Computed values

Crystal  Method  K0 [GPa]  experiment
double hexagonal close-packed lanthanum metal  r2SCAN0  24  bulk modulus = 24.5 GPa (isothermal, piston-cylinder compression)